[optB88-vdW] Li4Rh2HgSi (space group R3m): DOS within ~0.2 eV of EF = 0.402 states/eV per atom